Calculated properties

We ran DFT (r2SCAN) on an O atom (bonded to 3 Ga; 3.32 Å from the defect) at an O vacancy (charge 0; the missing O was bonded to 1 Ga and 3 Zn; nearest metals Zn at 1.7 Å, Zn at 1.8 Å, Zn at 1.9 Å, Ga at 3.0 Å and Zn at 3.2 Å) in amorphous Ga-Zn oxide (Ga:Zn = 1:2) (remark: such values missed their lab check; a learned potential made the glass; includes a lasting rearrangement of the glass) and found that its quadrupole coupling C_Q of ¹⁷O is 5.98 MHz and its field-gradient asymmetry η is 0.28. We ran RPBE on intergranular diffusion of tantalum along the Σ3(112)[1-10] symmetrical tilt boundary of bcc molybdenum (remark: the same calculation in r2SCAN missed its lab check) and found that its migration barrier of the pair of substitutional Ta and a vacancy on Mo sites (along [1-10]) is 1.32 eV and its migration barrier of the pair of substitutional Ta and a vacancy on Mo sites (along [11-1]) is 1.20 eV.